Calculated properties

1. SrSi2 in R-3m, (11-20) surface, 5.8 Å film: PBEsol (remark: doubtful) WF 2.13 eV
2. S2Ti in P-3m1, No. 164, sheet, 2 layers: PBE+D3(BJ) WF 5.82 eV
3. MnP-type NiSi in Pnma, (100) surface, 10.3 Å film: PBE WF 4.82 eV; vs expt.: NiSi (Pnma): work function = 4.82 eV
4. delta-Al3Ni2, (0001) face, 9.8 Å film: PBE WF 4.04 eV
5. LaPd2Al2 in P4/nmm, (100) surface, 8.8 Å film: PBEsol WF 3.92 eV
6. Bi2GeS2Te2, P substitutional on S (P_S) (6-fold site) in a sheet, 1 in 8: PBE (remark: doubtful) WF 5.49 eV
7. LaYAl6 in P-6m2, (11-20) surface, 9.6 Å film: PBEsol WF 3.64 eV
8. CuSe2Zn in R3m, No. 160, (11-20) face, 5.8 Å film: PBEsol WF 5.66 eV
9. CoHfNiSi2 in I-4m2, No. 119, (100) face, 7.5 Å film: PBEsol WF 4.58 eV
10. NTaV in P4/nmm, No. 129, (100) face, 7.7 Å film: PBE WF 3.83 eV
11. PdS2 in Pbca, (010) surface, 11.2 Å film: LDA WF 5.14 eV
12. HfSSeSn2Te4, sheet: PBE (remark: doubtful) WF 5.32 eV